Calculated properties

[GGA-PBEsol] Al₃Ga₄InSbAs₇ (Pm, #6): ΔE_mix vs. Pm InGa₄Al₃As₈ and Pm InGa₄Al₃Sb₈ = 20.21 meV atom⁻¹
[PET-MAD-S 1.6+D3(BJ) (machine-learned potential)] ZrHf₃S₅Se₃ (Pm, #6): incompressibility = 35 GPa